Simulation summary

Experiment gives Fe2Si2O6 (ferrosilite, Pbca) a formation enthalpy of -2388.8 kJ/mol, or -2.4758 eV/atom (298 K). We ran r2SCAN+U on FeSiO₃ (P1̄, #2) and found that its formation energy from the elements is -2.37 eV per atom.

When PtCr₆W (Pm3̄, #200) (no spin) is calculated with r2SCAN, the formation energy from the elements is 0.30 eV per atom.

When SrBa₅Si₂O₁₀ (Fmm2, #42) is calculated with r2SCAN, the formation energy from the elements is -3.16 eV per atom.

We ran r2SCAN on ScRh2In (Fm-3m) and found that its formation energy from the elements is -0.93 eV per atom.